* the reaction MoH2Cp2* → MoHCp2* + H* on Mo(110) precovered with 1.1 (Cp) per nm², 1.75 nm² cell: optB88-vdW//rev-vdW-DF2 (remark: the same calculation in rev-vdW-DF2 missed its lab check on clean surfaces' barriers; the barrier may be far too high, as the path may not begin at the reactant's lowest pose; only an estimate, as no saddle converged; the clean surface's value is doubtful) ΔE_a,app (covered − clean), with gas-phase reference states 0.22 eV
* a-InGaZnO4, O atom (bonded to 1 In, 1 Ga and 1 Zn; to 2 In, 1 Ga and 1 Zn without the defect; 2.95 Å from the defect) at an O vacancy (charge 0; the missing O was bonded to 2 In and 2 Zn; nearest metals In at 1.4 Å, Zn at 1.8 Å, In at 2.4 Å, Zn at 2.8 Å and In at 3.8 Å): HSE06 on r2SCAN geometries (remark: such values missed their lab check; a learned potential made the glass) ¹⁷O NMR quadrupolar coupling parameter C_Q 4.97 MHz
* bixbyite In2O3, La substituting for In, 24d Wyckoff site with 6 oxygen neighbors, average site–O distance 2.19 Å: DFT (r2SCAN) net atomic charge of La from Bader analysis, defect charge state +2 2.10 e, net atomic charge of La from Bader analysis, defect charge state 0 2.13 e
* CH3C(CH2)NC(CH3)NC(CH3)CH3* ⟶ CH3C(CH2)NC(CH3)NC(CH2)CH3* + H* at the Ni-terminated (100) facet of δ-phase Ni2Si (lattice constants b < a < c): optB88-vdW//rev-vdW-DF2 (remark: the same calculation in rev-vdW-DF2 missed its lab check) activation barrier relative to the adsorbed reactant 0.51 eV, TS energy vs. gas-phase reactant -2.32 eV
* amorphous WO3 with 4.1 × 10¹⁴ OH/cm² (model of W native oxide), reaction MoO2Br2 → MoO2Br* + Br*, 1.46 nm² supercell, gas pressure 10 Pa: transition-state theory on HSE06-D3(BJ)//r2SCAN+rVV10 (remark: r2SCAN+rVV10 missed its lab check on sticking probabilities; a lower path may exist; a structure isn't fully relaxed; one patch of a glass that a learned potential made; the saddle may be that of another motion; with estimated vibrations) log k (base 10, k in s⁻¹) for the surface reaction from the adsorbed state at 250 °C 10.3
* dimerized Si(100) slab (2×1 reconstruction, one terminal H per dimer atom), band of the umbrella of CH3 bonded to Si (3 modes per cell) at the reacting site after the step Si-H* + SiMe3Cl → Si-SiMe3* + HCl, 1.2 nm² surface cell: rev-vdW-DF2 (remark: not checked against measurements; the product may have lower forms) infrared band strength per cell for out-of-plane polarisation 3.6 km/mol
* 3-atom Co cluster on TiN(111) capped by 1 ML F occupying the N sites of the following layer, most favorable stacked or standing-up configuration: r2SCAN+rVV10 (remark: an idealized termination) r_min(Co-Co) within the cluster 2.22 angstrom, shortest distance to a surface F atom 2.01 angstrom, Bader net charge on the supported cluster (positive = electron-deficient) 0.82 e, sum of the Hirshfeld spin moments of the cluster atoms 5.9 μB, metal–support adhesion energy of the whole cluster, with the free cluster held in its adsorbed shape (positive if bound) 0.83 eV
* a-Ga2O3, Ga atom (bonded to 5 O; 3.75 Å from the defect) at interstitial H (charge -1; as a hydroxyl; nearest metals Ga at 2.4 Å, Ga at 2.7 Å, Ga at 3.6 Å, Ga at 3.7 Å and Ga at 3.7 Å): DFT (r2SCAN) (remark: not checked against measurements; a learned potential made the glass; metals trap two of the electrons, and in HSE06 such forms are almost never as stable as charge +1; without the cell's charged background, about 0.2 eV higher per unit of positive charge; with the core hole its sign may differ) initial-state Ga 1s core-level binding energy shift relative to the Ga average in the defect-free film 0.00 eV, initial-state ΔBE(Ga 1s) vs. the same atom without the defect 0.12 eV